At the DFT-PBE level, a 2D slab of ordered W₀.₅Mo₀.₅Se₂ (+2% biaxial strain in its plane) shows an electron affinity of 4.03 eV. According to DFT-PBEsol, a 2D slab of ordered In₀.₇₅Ga₀.₂₅Se (+2% biaxial strain in its plane) (remark: doubtful) has an electron affinity of 4.56 eV. At the DFT-PBE level, a 2D slab of GaTe (gallium telluride) (on the lattice of GaSe) shows an electron affinity of 3.68 eV. According to RPBE, a 2D slab of InTe (indium monotelluride) (on the lattice of InSe) has an electron affinity of 3.43 eV. According to DFT-PBE, a 2D slab of GeSb₂Te₄ (GST124) (remark: doubtful) has an electron affinity of 4.25 eV. According to hybrid DFT (HSE06), a sheet of InS (on the lattice of InSe) has an electron affinity of 4.50 eV. At the DFT (r2SCAN) level, a 2D slab of SnMgO₂ (-1.5% uniaxial strain along a shortest lattice vector) (remark: doubtful) shows an electron affinity of 0.87 eV. At the rSCAN level, a 2D slab of MoO₃ (molybdenum trioxide) shows an electron affinity of 6.98 eV. According to DFT (LDA), a 2D slab of PtO₂ (platinum dioxide) has an electron affinity of 5.37 eV. At the DFT (r2SCAN) level, a sheet of SnSe2 shows an electron affinity of 5.19 eV. According to DFT (LDA), a 2D slab of SnSe (tin selenide) has an electron affinity of 3.73 eV. At the LAK level, a 2D slab of SrBi₂O₄ shows an electron affinity of 1.79 eV.